DFT results

crystal	symmetry	system	theory	remark	result
a-Y2O3	-	reaction Y-O + HF → Y-F + H-O of one molecule with one Y-O bond, at one 3.91 Å bond picked for a low transition state, with the attacked Y bonded to 5 O, and the leaving O to 3 Y at angles of 81°, 89° and 136° to the bond, in the product	r²SCAN+rVV10	a learned potential made the glass; other bonds change too; the molecule falls apart with no barrier; the attacked bond doesn't fully break	attacked-Y Bader charge 2.17 e; leaving O Bader charge -1.45 e; Bader charge on the F atom of the molecule -0.84 e; Bader charge of the transferred hydrogen 0.67 e
hexagonal SnZnCa	P6_3mc	crystal structure from r2SCAN	r²SCAN + Boltzmann transport with a constant mean free path	this method missed its lab check; the mean Hall coefficient's sign depends on the scattering that is assumed; the bands' parts of the mean Hall coefficient nearly cancel, so unequal scattering could change even its sign	ordinary Hall coefficient for B ∥ a and ωcτ ≪ 1 at 295 K (RH < 0 for electrons) -0.869 ×10⁻¹⁰ m³/C; low-field ordinary Hall coefficient RH at 295 K for B ∥ c -21.0 ×10⁻¹⁰ m³/C; ordinary ⟨RH⟩ (295 K, B → 0, orientation average) -7.57 ×10⁻¹⁰ m³/C
β-Si3N4	-	Si(N)–O(i) center, charge 0, spin 1/2, on the N site with 3 Si at a mean 1.74 Å, about C1 symmetry, nucleus: Si with 1 O at 1.65 Å and 3 N at 1.70 to 1.81 Å, 2.64 Å from the atom with the most spin	HSE06	this charge is never the stable one	N↑ − N↓ in the atom's Voronoi cell 0.040 electrons; local p-channel spin population (PAW-sphere projection) 0.005 electrons; atomic d spin population ρd (PAW sphere) 0.008 electrons
Cu-alloyed Ta(110), with a top-layer Cu fraction of 0.25	-	-	r²SCAN+rVV10	the added element's arrangement is assumed	work function Φ 4.48 eV
an O vacancy holding two H in amorphous InGaZnO4 of low density (4.75 g/cm³)	-	mean over sites	HSE06 (relaxed in HSE06) + transition-state theory with r²SCAN prefactors	a learned potential made the glass; not checked against measurements	log10 of the jump rate in Hz at 100 °C, lowest-barrier H hop between metal neighbours, charge state 0 4.2; log10 of the jump rate in Hz at 250 °C, lowest-barrier H hop between metal neighbours, charge state 0 6.7; log10 of the jump rate in Hz at 400 °C, lowest-barrier H hop between metal neighbours, charge state 0 8.1
bare TiSi2 (001) substrate (C54 phase)	-	surface Si atom (bonded to 2 Si and 3 Ti, and to C of the adsorbate; 0.3 Å above the adsorbate-free surface's top heavy atom) beside reacted GaEt3 (split into C4H10Ga (on Si and Ti) and C2H5 (on Si and Ti)), areal coverage of 0.64 per square nanometer	r²SCAN+rVV10	the thin slab distorts; the surface is metastable, as it has a lower form; other products may be lower	smallest bonded Si–Si distance 2.42 Å; longest Si–Si bond length 2.46 Å; shortest Si-Ti bond distance 2.65 Å; max. Si-Ti bond distance 2.86 Å; Si–C(ads) bond length 1.95 Å
aqueous-phase conversion of [In(C6H6O7)(H2O)4]⁺ to [In(C6H5O7)(H2O)3] with release of H2O and H⁺	-	ligand, in any protonation state: citrate	LC-ωPBE-D3(BJ)/SMD//B3LYP-D4 with no outer waters and a literature proton hydration energy	the same calculation in ωB97M-V/SMD missed its lab check; the method's mean absolute error on like measurements is 4.1 log units	acid dissociation constant (pKa) at 25 °C -2.9
rhombohedral CaSi2	R-3m	Ca_Si–V_Si defect complex	r²SCAN	this method missed its lab check on diffusion in compounds; a lower path may exist	basal-plane migration energy 2.69 eV; activation energy for diffusion in the basal plane (formation + migration), stoichiometric crystal at 300 °C 5.49 eV